Simulation summary

## Cd2NiO3 [P-3m1, #164]
r²SCAN results
theoretical energy gap: 0.00 eV

## Au2SnSb [P4/mmm, #123], +1.6% axial strain along [110] at fixed cross-section
revTPSS results
theoretical energy gap: 0.00 eV